When the manganese–oxygen pair, where manganese replaces aluminum and oxygen is displaced from the center of a vacant nickel site, in Ni-Al compound NiAl [Pm-3m, no. 221] (structure type: CsCl, supercell size: 108 sites) is calculated with DFT (r2SCAN), the pair separation r(Mn–O) for the most stable structure identified is 2.11 Å.